DFT results

Compound, Space group, Case, Method, Valence band maximum below the vacuum level [eV]
scandium indium aluminum nitride (Sc₂In₃AlN₆), No. 12, "(010) face, 14.4 Å film", r2SCAN meta-GGA, 3.93